DFT results

Within PBEsol ΔSCF on r²SCAN+rVV10 geometries, an O atom (bonded to C and Hf; O-C 1.41 Å, O-Hf 1.99 Å; one of 2 alike) of intact adsorbed Hf(OiPr)4 on a-Al2O3 with OH coverage of 7.2 nm⁻² (at a coverage of 0.45/nm²) (remark: not checked against measurements; one small patch, and a learned potential made the glass; the surface is metastable, as it has a lower form) is found to have a core-level O 1s binding-energy shift (relative to O bonded to C and Hf in gaseous Hf(OiPr)4) of -1.13 eV. adsorbed CH3CH(CH3)NCH on Ni–Si-terminated NiSi(010) (lattice constants ordered b < a < c) was studied in rev-vdW-DF2, where its closest C(ads)–Si(surf) contact equals 1.89 angstrom, its closest N(ads)–Si(surf) contact equals 1.86 angstrom, its largest C-N bond length inside the adsorbate equals 1.49 angstrom and its maximum C–C bond distance in the adsorbate equals 1.53 angstrom. Within r2SCAN meta-GGA, a Zn–vacancy defect pair (ZnGa–VGa) in wurtzite gallium nitride (M_tot = 0 μ_B at q = 0, M_tot = 1 μ_B at q = -1, metastable state at q = -1) (remark: the same atoms are lower as another defect; a lower electronic state was found; such values missed their lab check) is found to have an energy released on relaxing charge state 0 from the equilibrium geometry of charge state -1 to its own of 0.79 eV, a Huang–Rhys factor in charge state 0, starting from the geometry of charge state -1 of 18, an accepting-mode phonon energy ħΩ for charge state 0, along the 0/-1 configuration coordinate of 39 meV, an energy released on relaxing charge state -1 from the equilibrium geometry of charge state 0 to its own of 0.88 eV, a Huang–Rhys factor in charge state -1, starting from the geometry of charge state 0 of 22 and an accepting-mode phonon energy ħΩ for charge state -1, along the 0/-1 configuration coordinate of 36 meV. Decohesion at a (111) layer of tin atoms substituting for rhodium in rhodium (Rh) (space group Fm-3m, #225) (Sn at the cleaved surface after relaxation, Sn areal density 4.0 nm⁻², i.e. 1 per 4 in-plane primitive cells, uncharged cell, interlayer spacing 2.19 Å at the cut) was studied in r2SCAN meta-GGA, where its electron work function (of the face with Sn) equals 4.78 eV. An As–Sn defect pair (AsSi–SnSi) in α-quartz silica (space group P3221, #154) (ground-state configuration in each charge state) was studied in DD-r²SCAN (remark: not checked against measurements), where its defect relaxation volume in charge state +1 at EF = E_VBM equals 6.8 Å^3, its relaxation volume in charge state +1 with the Fermi level at the conduction band minimum equals 27.4 Å^3, its slope of defect formation energy vs. (001) biaxial tensile strain, charge state +1, Fermi level at VBM equals -20 meV/%, its strain derivative of the defect formation energy for uniaxial stress along [100] (tensile strain positive), charge state +1, EF at the VBM, minimum over defect orientations equals -38 meV/% and its strain coefficient of the formation energy (tension positive) for uniaxial loading along [100] with free lateral relaxation, most positive over orientations, charge +1, Fermi level at EV equals 39 meV/%. Within dielectric-dependent range-separated hybrid r²SCAN, Lu on W's site in free-standing monolayer 2H-WS2 (remark: such values missed their lab check) is found to have a double acceptor level (2−/−) above Ev of 2.38 eV, a double acceptor level (2−/−) below Ec of 0.54 eV and a defect level ε(-1/-2) with respect to the vacuum level of -4.05 eV. W replacing Ga (WGa) in IGZO (InGaZnO4) (space group P2/m, #10) (Ga and Zn ordered in rows, charge +2, spin 1/2, about Cs symmetry, nucleus: In with 6 O at 2.12 to 2.29 Å, 3.69 Å from the atom with the most spin, mean of 2 alike) was studied in r²SCAN on HSE06 geometries (remark: sensitive to the k-mesh; the isotropic part lacks core polarization), where its isotropic hyperfine coupling constant a_iso for ¹¹⁵In equals 63.5 MHz and its anisotropic ¹¹⁵In hyperfine interaction constant b (A∥ = a + 2b) equals 1.66 MHz. Within DD-r²SCAN, a Ti–vacancy defect pair (TiGa–VO) in monoclinic gallium oxide (with the Ga site 6-coordinated by O (⟨d⟩ = 2.00 Å) and the O site 3-coordinated by Ga (⟨d⟩ = 1.87 Å), net spin moment 0 μ_B at q = +1, 1 μ_B at q = 0) (remark: the pair isn't bound at some charges; such barriers missed their lab check, and real ones can be far lower) is found to have an electron capture barrier from Marcus theory (initial charge state +1) of 0.07 eV. Within DFT (PBEsol), Co solute at the fcc Cu Σ7 (321)[-111] STGB (substituted for Cu, areal solute concentration 4.18 atoms/nm²) (remark: the solute's site lies off the boundary plane) is found to have a μ(Co solute) of 1.25 μB. C-substituted InAlP2 (P-4m2, 3.12% of In atoms replaced, dopant density 3.4×10²⁰ cm⁻³) (ordered alloy, periodic neutral dopants, undoped r2SCAN lattice, site symmetry m, no SOC) was studied in LAK on r²SCAN geometries (remark: not checked against measurements; another form is close in energy, and other methods may prefer it), where its net magnetic moment per dopant equals 1 μB, its C local moment equals 0.37 μB and its magnetization on the sites adjacent to C equals 0.03 μB. Within HSE06-D3//r²SCAN+rVV10, Si2H6 on hydroxylated monoclinic HfO2(001) with 7.6 bridging OH per nm² (adsorbed without dissociation, 0.95/nm²) (remark: not checked against measurements) is found to have an adsorbate binding energy Eb (more negative = stronger binding) of -0.62 eV. RP-structured Sr4Zr3O10 (P21/c phase, (001) film, biaxial strain of +2%) was studied in r²SCAN+rVV10 (remark: not checked against measurements; the Ruddlesden-Popper cell can't hold tilts that may lower it), where its strain energy E_strain relative to the zero-stress cell equals 149.0 meV per formula unit and its average biaxial stress (+ tensile, − compressive) equals 4.9 GPa. tetragonal (P42/nmc) Hf0.25Zr0.75O2 with La on 6.25% of the cation sites and compensating vacancies on 1.56% of the O sites (stress-free, one quasi-random Zr23Hf7La2O63 cell) was studied in r2SCAN meta-GGA (remark: the same calculation in r2SCAN+rVV10 missed its lab check; the tetragonal cell has distorted in this method), where its energy above the polar orthorhombic phase (Pca2_1) equals 12.9 meV per formula unit. Within r²SCAN on r²SCAN+rVV10 geometries, a surface Ti atom (bonded to 5 O, and to S of the adsorbate; 0.8 Å below the adsorbate-free surface's top heavy atom) beside intact adsorbed thiophene on bare anatase TiO2(101) (coverage 0.86 per nm²) (remark: less sure, as electrons probably drifted into a level that the hole pulls down) is found to have a final-state partial charge on Ti from Bader analysis, including the charge of the core hole of 2.04 e. Within r²SCAN molecular dynamics, one impact of a neutral 25 eV Ar atom on F/W(110) with 14.2 F per nm² added to the bare surface (normal incidence, trajectory passing 1.68 Å from a F atom 1.6 Å above the top and 1.37 Å from a F atom 1.3 Å above the top, slab at 0 K, depth measured down from the host's highest atom, negative above it) (remark: one trajectory, not a mean) is found to have a projectile depth after 44.2 fs of -0.95 angstrom, a projectile depth after 63.5 fs of -1.26 angstrom, a projectile depth after 77.5 fs of -1.86 angstrom, a projectile depth after 90.9 fs of -2.49 angstrom, a projectile depth after 103.8 fs of -3.13 angstrom and a projectile depth after 116.7 fs of -3.77 angstrom. IrCp adsorbed on Ir(111) precovered with 3.9 N per nm² (1.03 nm² surface supercell) was studied in r²SCAN+rVV10//rev-vdW-DF2 (remark: the same calculation in rev-vdW-DF2 missed its lab check on clean surfaces), where its formation energy E_f with respect to solid iridium and gaseous CH4 and H2 equals 5.53 eV and its weakening of adsorption relative to the clean surface (positive if weaker) equals 0.12 eV. Si replacing Hf (SiHf) in ordered Hf0.5Zr0.5O2 (space group Pc, #7) (M_tot = 1 μ_B at q = +1, M_tot = 0 μ_B at q = 0) was studied in HSE06 hybrid DFT (remark: it has rearranged away from the named sites; from an extrapolated curve; such values missed their lab check), where its energy released on relaxing charge state +1 from the equilibrium geometry of charge state 0 to its own equals 1.33 eV and its Huang–Rhys factor in charge state +1, starting from the geometry of charge state 0 equals 39. Within PBEsol on rescaled r²SCAN geometries, N at a vacancy trap site in gold (Au) (space group Fm-3m, #225) (remark: not checked against measurements) is found to have a base-10 logarithm of the number of vacancies per host atom needed to bind half of the nitrogen atoms at 100 °C of -4.6, a base-10 logarithm of the number of vacancies per host atom needed to bind half of the nitrogen atoms at 400 °C of -2.9 and a base-10 logarithm of the number of vacancies per host atom needed to bind half of the nitrogen atoms at 800 °C of -2.2. Within HSE06 hybrid DFT, V_O near the a-La2O3/a-HfO2 interface (5.4 Å deep in the a-HfO2 layer measured from interface 1, bonded to 3 Hf) (remark: one site in one model; the carrier is trapped on other atoms nearby; not converged with the cell's size; this method missed its lab check) is found to have a U_eff = E(q+1) + E(q−1) − 2E(q) at q = 0 of 0.90 eV. Within ωB97X-D3(BJ), the product complex of the gas-phase ligand exchange Pt(CH3)F5 + Al(CH3)3 → Pt(CH3)2F4 + Al(CH3)2F (triplet) (remark: a species has a lower, rearranged form; a species is a high-lying triplet, not what would really form) is found to have an entropy difference ΔS vs. free reactants (298 K, 1 bar) of -165.2 J/(mol K). SiClCH3/C54-TiSi2(131) (Si/Ti-terminated, axis convention a < b < c) was studied in rev-vdW-DF2, where its closest Si(ads)–Ti(surf) contact equals 2.41 angstrom, its shortest silicon-silicon bond from adsorbate to surface equals 2.45 angstrom, its closest Cl(ads)–Ti(surf) contact equals 2.39 angstrom, its intra-adsorbate C–H bond length equals 1.10 angstrom, its intra-adsorbate C–Si bond length equals 1.88 angstrom and its intra-adsorbate Si–Cl bond length equals 2.43 angstrom. Within transition-state theory on r²SCAN+rVV10, one Ne atom in non-crystalline ZnSnO3 (at one cell's bottleneck, in a ring of 2 Sn, 4 Zn and 6 O atoms, centred 1.44 Å from the nearest atom of the undisturbed glass, closest contact Ne to O 2.18 Å) (remark: not checked against measurements; a learned potential made the glass; bonds of the glass change; uncertain by an order of magnitude or more; a real film may be far more permeable) is found to have a decimal logarithm of the permeability P (mol m⁻¹ s⁻¹ Pa⁻¹) of that simulation cell in the dilute-gas limit at 25 °C of -57.5, a decimal logarithm of the permeability P (mol m⁻¹ s⁻¹ Pa⁻¹) of that simulation cell in the dilute-gas limit at 200 °C of -41.4 and a decimal logarithm of the permeability P (mol m⁻¹ s⁻¹ Pa⁻¹) of that simulation cell in the dilute-gas limit at 400 °C of -33.3. Within r2SCAN meta-GGA, boron arsenide (BAs) (space group F-43m, #216) (under equibiaxial tensile strain in the (111) plane, relaxed along the normal) is found to have a d(B–As) of the most stretched bond at biaxial strain ε = 22% of 2.464 angstrom and a d(B–As) of the most stretched bond at biaxial strain ε = 24% of 2.501 angstrom. Within harmonic transition-state theory on optB88-vdW//rev-vdW-DF2, the reaction RuO4* → RuO3* + O* on Ru/Si-terminated CsCl-type RuSi(110) precovered with 7.2 CH3 per nm² (0.97 nm² cell) (remark: the same calculation in rev-vdW-DF2 missed its lab check on clean surfaces' barriers; the surface itself rearranges; no saddle, and the path may rise further; may be too fast, as any rise to the separated fragments isn't counted) is found to have a log10 of the probability of reaction per impinging gas molecule at 300 °C, provided the layer does not block it of 0.0.